Simulation summary

In6Sr2BaO12 in P-6, No. 174, evaluated at temperature T = 300 K
functional: r²SCAN
frequency below which heat is carried in 100 nm grains (50%): 84 cm-1
frequency below which heat is carried in 100 nm grains (90%): 188 cm-1